Calculated properties

Within r²SCAN+rVV10, MoOCl4 adsorbed on a full inhibitor layer of butylphosphonic acid (bound by BuPO3H2 + OH* → PC4H10O3* + H2O; 3.4 per nm²) on a-SiO$_{2}$ slab with 4.1 surface OH per nm² (1.45 nm² periodic slab model) (remark: one patch of a glass that a learned potential made; the slab has a lower form) is found to have a smallest separation between an Mo atom of the molecule and an O atom of an inhibitor of 2.58 Å, a z(Mo, precursor) − z(top heavy atom, undisturbed layer) of -2.4 Å and a net QTAIM (Bader) charge of the adsorbed species of -0.02 e.